transition-state theory on r2SCAN+rVV10 (no better than guessing on published processes) run on Ru(0001) (bare) versus SiOCH, represented by methylated amorphous SiO2 with 2.8 Si–CH3 and 1.4 OH per nm², initial uptake of bis(ethylcyclopentadienyl)ruthenium after the inhibitor N,N-dimethylaniline (100 Pa; a full layer wherever it stays), precursor at 10 Pa (remark: this method missed its lab check on sticking probabilities; first steps on ideal surfaces, not a film's selectivity; one patch of a glass that a learned potential made; the limits are for a further step that takes 1 s or no time; the slab may have a lower form; this approach missed its lab check on selectivity; uptake on Ru(0001) is rough; uptake on SiOCH may be too high) finished: lower bound on the base-10 logarithm of the uptake rate on Ru(0001) relative to SiOCH at 150 °C = 7.6, upper limit of the common logarithm of the uptake rate on Ru(0001) divided by that on SiOCH, 150 °C = 11.5